w-Al0.67Sc0.33N:Y with Y at 8.33% of cation sites, (0001) film, -3% epitaxial strain, one Al28Sc16Y4N48 SQS supercell
functional: r2SCAN+rVV10
average effective coordination number of N: 3.7
average bond distance of N to its bonded neighbors: 1.948 angstrom

magnesium- and tin-codoped wurtzite AlN, with 16.7% and 16.7% of cation sites occupied, respectively, 0 GPa, Al32Mg8Sn8N48 quasirandom supercell, single configuration
functional: r2SCAN+rVV10
average effective coordination number of N: 3.8
average bond distance of N to its bonded neighbors: 1.939 angstrom

zinc blende AlN co-doped with 12.5% Mg and 12.5% Sn on the cation sites, 0 GPa, Al36Mg6Sn6N48 quasirandom supercell, single configuration
functional: r2SCAN+rVV10
average effective coordination number of N: 3.9
average bond distance of N to its bonded neighbors: 1.926 angstrom

B1-phase Al0.75Sc0.25N with Y occupying 8.33% of cation sites, 0 GPa, Al32Sc12Y4N48 quasirandom supercell, single configuration
functional: r2SCAN+rVV10
average effective coordination number of N: 5.6
average bond distance of N to its bonded neighbors: 2.108 angstrom

zinc- and zirconium-codoped wurtzite GaN, with 16.7% and 16.7% of cation sites occupied, respectively, (0001) film, -2% epitaxial strain, one Ga32Zn8Zr8N48 SQS supercell
functional: r2SCAN+rVV10
average effective coordination number of N: 3.9
average bond distance of N to its bonded neighbors: 1.966 angstrom

layered hexagonal (held flat) GaN with Mg on 12.5% of the cation sites and Hf on 12.5% of the cation sites, stress-free, one quasi-random Ga36Mg6Hf6N48 cell
functional: r2SCAN+rVV10
average effective coordination number of N: 3.9
average bond distance of N to its bonded neighbors: 1.996 angstrom

layered hexagonal phase of GaN containing calcium at 4.17% and niobium at 2.08% of the cation sites, constrained to stay flat, 0 GPa, Ga45Ca2NbN48 quasirandom supercell, single configuration
functional: r2SCAN+rVV10
average effective coordination number of N: 3.6
average bond distance of N to its bonded neighbors: 1.955 angstrom

rock salt-type AlN:Zn,V (25% Zn, 12.5% V, relative to all cations), 0 GPa, Al30Zn12V6N48 quasirandom supercell, single configuration
functional: r2SCAN+rVV10
average effective coordination number of N: 5.5
average bond distance of N to its bonded neighbors: 2.036 angstrom

layered hexagonal (held flat) AlN with Zn on 16.7% of the cation sites and Ta on 8.33% of the cation sites, stress-free, one quasi-random Al36Zn8Ta4N48 cell
functional: r2SCAN+rVV10
average effective coordination number of N: 4.5
average bond distance of N to its bonded neighbors: 1.970 angstrom

rock salt-type AlN:Mg,Ta (33.3% Mg, 16.7% Ta, relative to all cations), 0 GPa, Al24Mg16Ta8N48 quasirandom supercell, single configuration
functional: r2SCAN+rVV10
average effective coordination number of N: 5.7
average bond distance of N to its bonded neighbors: 2.088 angstrom

Ga-doped layered hexagonal Al0.67Sc0.33N (8.33% of cation sites, layers held flat), -2% biaxial strain relative to the wurtzite phase's (0001) plane, one Al28Sc16Ga4N48 SQS cell
functional: r2SCAN+rVV10
average effective coordination number of N: 3.2
average bond distance of N to its bonded neighbors: 1.855 angstrom

zinc blende Al0.83Sc0.17N doped with 2.08% Lu on the cation sites, 0 GPa, Al39Sc8LuN48 quasirandom supercell, single configuration
functional: r2SCAN+rVV10
average effective coordination number of N: 3.9
average bond distance of N to its bonded neighbors: 1.923 angstrom

magnesium- and titanium-codoped wurtzite GaN, with 16.7% and 16.7% of cation sites occupied, respectively, 0 GPa, Ga32Mg8Ti8N48 quasirandom supercell, single configuration
functional: r2SCAN+rVV10
average effective coordination number of N: 3.9
average bond distance of N to its bonded neighbors: 1.957 angstrom

zincblende Al0.75Sc0.25N containing substitutional Zn (2.08 at.%, cation basis) and O (2.08 at.%, anion basis), 0 GPa, Al35Sc12ZnN47O quasirandom supercell, single configuration
functional: r2SCAN+rVV10
average effective coordination number of N: 3.9
average bond distance of N to its bonded neighbors: 1.934 angstrom
average effective coordination number of O: 3.5
average bond distance of O to its bonded neighbors: 1.976 angstrom

rock salt-type AlN:Sr,Sn (4.17% Sr, 4.17% Sn, relative to all cations), 0 GPa, Al44Sr2Sn2N48 quasirandom supercell, single configuration
functional: r2SCAN+rVV10
average effective coordination number of N: 5.7
average bond distance of N to its bonded neighbors: 2.043 angstrom

rock salt AlN with Zn on 4.17% of the cation sites and V on 2.08% of the cation sites, stress-free, one quasi-random Al45Zn2VN48 cell
functional: r2SCAN+rVV10
average effective coordination number of N: 5.9
average bond distance of N to its bonded neighbors: 2.022 angstrom